First-principles data

Within HSE06, a neutral hafnium vacancy (V_Hf) (site 1 of 2) in Hf1 N3 Nb1 Ta1 [P3m1] (48-atom supercell, elemental reference states) (remark: doubtful: it includes the strain energy of another functional's geometry) is found to have an energy of formation of 1.42 eV.